DFT results

Task: estimate the PBEsol result for InPbSb in P63mc (+3% biaxial strain in the (0001) plane).
Answer: energy relative to the unstrained cell 9.354 meV/atom and mean in-plane stress, positive in tension 1.448 GPa